Computed values

a-HfO2 slab with 6.7 surface OH per nm², reaction O-[C3H9Si]* + ZrCl4 → O-ZrCl3* + [C3H9Si]Cl at a full inhibitor layer of (dimethylamino)trimethylsilane (bound by SiMe3(NMe2) + H* → SiC3H9* + C2H7N; 2.5 per nm²), less one molecule per cell,, 1.19 nm² periodic slab, gas held at 10 Pa by transition-state theory on HSE06-D3(BJ)//r2SCAN+rVV10 (remark: not checked against measurements; one patch of a glass that a learned potential made; with estimated vibrations) -> log10 of the rate constant of the reaction from the adsorbed state in s⁻¹ (250 °C) -9.7
bare Ru(0001), reaction Ru(acac)2(CO)2 → Ru(acac)(CO)2* + acac* (Ru(acac)2(CO)2 = bis(acetylacetonato)dicarbonylruthenium) at a full inhibitor layer of acetic acid (bound by AcOH → C2H3O2* + ½ H2; 7.6 per nm²), less one molecule per cell,, 1.57 nm² cell, gas at 10 Pa by transition-state theory on rev-vdW-DF2//r2SCAN+rVV10 (remark: not checked against measurements; a surface atom is drawn up, over an unknown barrier; from a constrained structure, not a true saddle; its electronic state is in doubt; with estimated vibrations) -> log10 of the rate constant of the reaction from the adsorbed state in s⁻¹ (250 °C) -45.1
clean TiN(100) surface, reaction CCTBA → Co2(CO)6* + C6H10* (CCTBA = dicobalt hexacarbonyl tert-butylacetylene) at a full inhibitor layer of aniline (bound by aniline → C6H6N* + ½ H2; 4.5 per nm²), 1.78 nm² periodic slab, gas held at 10 Pa by transition-state theory on optB88-vdW//r2SCAN+rVV10 (remark: not checked against measurements; a surface atom is drawn up, over an unknown barrier; from a constrained structure, not a true saddle; its electronic state is in doubt; the inhibitors move aside, over an unknown barrier; with estimated vibrations) -> log10 of the rate constant of the reaction from the adsorbed state in s⁻¹ (250 °C) -38.9
a-SiO2 slab with 4.1 surface OH per nm², reaction Ru(PhEt)(Et-chd) → Ru(PhEt)* + Et-chd (Ru(PhEt)(Et-chd) = (1-ethyl-1,4-cyclohexadiene)(ethylbenzene)ruthenium) at a full inhibitor layer of trimethoxy(propyl)silane (bound by Si(nPr)(OMe)3 + H* → SiC5H13O2* + CH4O; 2.8 per nm²), 1.45 nm² periodic slab, gas held at 10 Pa by transition-state theory on optB88-vdW//r2SCAN+rVV10 (remark: not checked against measurements; from a constrained structure, not a true saddle; one patch of a glass that a learned potential made; the slab has a lower form; with estimated vibrations) -> log10 of the rate constant of the reaction from the adsorbed state in s⁻¹ (250 °C) -44.2
bare tungsten(110), reaction MoO2(acac)2 → C10H13MoO6* + H* (by C-H scission; MoO2(acac)2 = bis(acetylacetonato)dioxomolybdenum) at a full inhibitor layer of (dimethylamino)trimethylsilane (bound by SiMe3(NMe2) → SiC5H14N* + ½ H2; 2.0 per nm²), 1.48 nm² periodic slab, gas held at 10 Pa by transition-state theory on rev-vdW-DF2//r2SCAN+rVV10 (remark: not checked against measurements; with estimated vibrations) -> log10 of the rate constant of the reaction from the adsorbed state in s⁻¹ (250 °C) -10.5
bare copper(111), reaction Rh(acac)3 → Rh(acac)2* + acac* (Rh(acac)3 = tris(acetylacetonato)rhodium), 1.48 nm² periodic slab, gas held at 10 Pa by transition-state theory on rev-vdW-DF2//r2SCAN+rVV10 (remark: this method missed its lab check on sticking probabilities; a lower, reacted state exists; with estimated vibrations) -> log10 of the rate constant of the reaction from the adsorbed state in s⁻¹ (250 °C) 3.5